DFT results

Q: What does rev-vdW-DF2 give for the O-transfer step from adsorbed CFO to the Ir(100) surface, CFO* → CF* + O* (remark: this method missed its lab check)?
A: The activation barrier from the adsorbed reactant is 0.75 eV.

Task: estimate the optB88-vdW//rev-vdW-DF2 result for the reaction Ru(C6H6)(chd)* → Ru(C6H6)* + chd* on Ru(10-15) precovered with 1.2 chd per nm² (1.69 nm² cell, chd: 1,3-cyclohexadiene) (remark: the same calculation in rev-vdW-DF2 missed its lab check on clean surfaces' barriers; an adsorbate's ring lies on the surface, and has nearly left its metal; DFT didn't follow the whole path).
Answer: activation barrier from the adsorbed reactant 0.09 eV

Q: What does rev-vdW-DF2 give for splitting of Rh(CH2CHCH2)3* into Rh(CH2CHCH2)2* and CH2CHCH2* on the (111) face of rhodium with preadsorbed iodine at 3.8 × 10¹⁴ cm⁻² (surface cell area 1.57 nm²) (remark: this method missed its lab check on clean surfaces' barriers; only an estimate, as no saddle converged)?
A: The activation barrier from the adsorbed reactant is 0.20 eV and the reverse activation barrier from the separately adsorbed products is 2.12 eV.